Simulation summary

| Formula | Symmetry | Method | Bulk modulus B0 [GPa] |
|---|---|---|---|
| PbCdSSe | P3m1 | PET-OMAD-S (machine-learned potential) | 45 |
| MgCdSn2SbAs3 | Cm | PET-OMat-S (machine-learned potential) | 42 |